Crystal & Space group & System & Functional & Remark & top zone-centre optical mode [1/cm] \\
\hline
Fe₅Ir & Cmmm, no. 65 & - & MACE-MPA-0 (machine-learned potential) & without LO-TO splitting & 256 \\
ordered CdSe₀.₅Te₀.₅ & P4̄m2, no. 115 & +3% uniaxial strain along [100] & Stillinger-Weber (force field) & without LO-TO splitting & 240 \\
Sc₄GaC₂Bi & P6̄m2, no. 187 & - & PET-OMat-S (machine-learned potential) & without LO-TO splitting & 518 \\
SrScAgTe3 & P21/m & - & PBEsol & without LO-TO splitting & 228 \\
NpP (neptunium monophosphide) & Pm3̄m, no. 221 & - & rVV10 & without LO-TO splitting & 178 \\
H3Se2 & P1 & - & PET-OMAD-S+D3(BJ) (machine-learned potential) & without LO-TO splitting & 2184 \\
Pt₂Pd₂Fe₅ & C2/m, no. 12 & - & MACE-MPA-0 (machine-learned potential) & without LO-TO splitting & 211 \\
Ag₂PdSe₂ & Cmc2₁, no. 36 & - & PET-OMat-S (machine-learned potential) & without LO-TO splitting & 208 \\
Ti₂SiAsTe₂ & P4̄m2, no. 115 & - & HSE06+D3(BJ) & without LO-TO splitting & 379 \\
Au₅NiP & P4/mmm, no. 123 & - & PBEsol & without LO-TO splitting & 237 \\
In₂Al₄As₃P₃ & P3m1, no. 156 & - & PET-OMAD-S+D3(BJ) (machine-learned potential) & without LO-TO splitting & 452 \\
Pt₁₆ZrBi & C2/m, no. 12 & - & r2SCAN & without LO-TO splitting & 199 \\